bare Cu(111), bis(cyclopentadienyl)ruthenium adsorbed, 0.88 nm² cell | r2SCAN+rVV10 | nearest-neighbor distance from the molecule's C to surface Cu 2.85 angstrom | Bader net charge of the adsorbate 0.02 e